First-principles data

Task: estimate the isotropic Eliashberg theory in r2SCAN result for Nb₃B₄ (space group Immm).
Answer: isotropic Migdal–Eliashberg critical temperature 0.2 K

Task: estimate the isotropic Eliashberg theory in r2SCAN result for V3TcB4 (space group Pmm2).
Answer: isotropic Migdal–Eliashberg critical temperature 0.6 K

Q: What does isotropic Eliashberg theory in PBEsol give for TiVN (space group P4/nmm)?
A: The isotropic Migdal–Eliashberg critical temperature is 0.0 K.

Q: What does isotropic Eliashberg theory in r2SCAN give for Ti₅O (space group C2/c)?
A: The isotropic Migdal–Eliashberg critical temperature is 0.8 K.

Q: What does isotropic Eliashberg theory in r2SCAN give for ScTi₄N₅ (space group C2/m) (spin-orbit: if heavy)?
A: The isotropic Migdal–Eliashberg critical temperature is 5.9 K.

Task: estimate the isotropic Eliashberg theory in PBEsol result for Hf2Ir6B (space group Fm-3m).
Answer: isotropic Migdal–Eliashberg critical temperature 0.0 K

Task: estimate the isotropic Eliashberg theory in r2SCAN result for La₂Pd₆Zn (space group P-3m1).
Answer: isotropic Migdal–Eliashberg critical temperature 0.0 K

Q: What does isotropic Eliashberg theory in r2SCAN give for Y8As4S3 (space group C2/m)?
A: The isotropic Migdal–Eliashberg critical temperature is 0.1 K.

Task: estimate the isotropic Eliashberg theory in r2SCAN result for Ag₃Hg (space group P6₃/mmc).
Answer: isotropic Migdal–Eliashberg critical temperature 0.0 K

Q: What does isotropic Eliashberg theory in PBEsol give for La₄Cu (space group I4/m)?
A: The isotropic Migdal–Eliashberg critical temperature is 6.9 K.

Q: What does isotropic Eliashberg theory in r2SCAN give for Na₂Sr₃Pd (space group Cmmm)?
A: The isotropic Migdal–Eliashberg critical temperature is 0.0 K.

Task: estimate the isotropic Eliashberg theory in PBEsol result for SmNi₂As₂ (space group P4/nmm).
Answer: isotropic Migdal–Eliashberg critical temperature 0.2 K

Task: estimate the isotropic Eliashberg theory in r2SCAN result for Hf₃GeN (space group Cmcm).
Answer: isotropic Migdal–Eliashberg critical temperature 0.4 K

Task: estimate the isotropic Eliashberg theory in r2SCAN result for Sc₃GaN (space group Pm-3m).
Answer: isotropic Migdal–Eliashberg critical temperature 0.0 K

Task: estimate the isotropic Eliashberg theory in r2SCAN result for niobium tin carbide MAX phase (space group P6₃/mmc).
Answer: isotropic Migdal–Eliashberg critical temperature 1.1 K
As measured, Nb2SnC (P63/mmc) has a superconducting temperature of 7.8 K.

Task: estimate the isotropic Eliashberg theory in PBEsol result for Nb₃WSe₈ (space group Pm).
Answer: isotropic Migdal–Eliashberg critical temperature 13.4 K

Task: estimate the isotropic Eliashberg theory in r2SCAN result for Li₅Sn (space group P6/mmm).
Answer: isotropic Migdal–Eliashberg critical temperature 1.5 K

Task: estimate the isotropic Eliashberg theory in r2SCAN result for ordered Ti₂Ga₀.₅Al₂.₅ (space group P4/m).
Answer: isotropic Migdal–Eliashberg critical temperature 0.0 K